[LDA] La4O4TeS (space group Cmmm): formation energy = -3.31 eV per atom
[PET-OMAD-S (machine-learned potential)] Y2PtAg (space group Fm-3m): formation energy = -0.79 eV per atom
[rVV10] Al5GaP5As (space group Cm): formation energy = -0.61 eV per atom
[HSE06] TaRb2SBr5 (space group I4mm): formation energy = -1.50 eV per atom